Task: estimate the scalar-relativistic r²SCAN result for the isolated neutral S–Rh diatomic system (screened-to-unscreened ratio of the internuclear potential, for the lowest state found) (remark: not checked against measurements).
Answer: ratio of the interatomic potential to the unscreened nuclear Coulomb repulsion at 1.2 Å 0.00404, ratio of the interatomic potential to the unscreened nuclear Coulomb repulsion at 1.3 Å 0.00252, ratio of the interatomic potential to the unscreened nuclear Coulomb repulsion at 1.4 Å 0.00145, ratio of the interatomic potential to the unscreened nuclear Coulomb repulsion at 1.5 Å 0.000680, ratio of the interatomic potential to the unscreened nuclear Coulomb repulsion at 1.6 Å 0.000134 and ratio of the interatomic potential to the unscreened nuclear Coulomb repulsion at 1.8 Å -0.000501

Q: What does r²SCAN+rVV10 give for MoO2Cl2 adsorbed on a full inhibitor layer of butanoic acid (bound by nPrCOOH + OH* → C4H7O2* + H2O; 3.4 per nm²) on amorphous SiO2 surface bearing 4.1 OH groups per nm² (A = 1.45 nm² per cell) (remark: not checked against measurements; one patch of a glass that a learned potential made; the slab has a lower form)?
A: The adsorption energy for molecular (undissociated) adsorption, negative if favorable is -0.79 eV.